First-principles data

## Al3CoRu2(11-20) slab (P-3m1), 10.4-Å-thick slab
PBEsol results
theoretical band gap: 0.00 eV

## Al5Mn2V(100) slab (I4/mmm), 7.6-Å-thick slab
PBEsol results
electronic density of states near the Fermi level (within about 0.2 eV): 0.577 states/eV per atom
near-EF spin polarization: -16.67 %
maximum local spin moment: 2.962 μ_B

## hcp Fe (P63/mmc)
PBEsol+DMFT results
max. long-lived d moment (PM state): 0.316 μ_B
maximum equal-time d-shell moment: 1.855 μ_B

## D022 Al3Nb (I4/mmm), neutral vacancy on the Nb sublattice (V_{Nb}), 36-atom supercell, Nb-rich conditions
MACE-MPA-0 (machine-learned potential) results
formation energy: 2.71 eV

## VB2 (P-3m1), Te incorporated on the B sublattice (Te_{B}), site fraction 1/36
OFR2 results
electronic density of states near the Fermi level (within about 0.4 eV): 0.477 states/eV per atom

## Nb5Al (Cmmm), (010) surface, 13.6 Å film
r²SCAN+SOC results
vacuum work function: 4.78 eV

## Sc3La2 (R-3m)
TM results
electronic density of states near the Fermi level (within about 0.4 eV): 1.430 states/eV per atom

## ZrHf6CN6 (R3m)
r²SCAN+SOC results
electronic density of states near the Fermi level (within about 0.4 eV): 0.266 states/eV per atom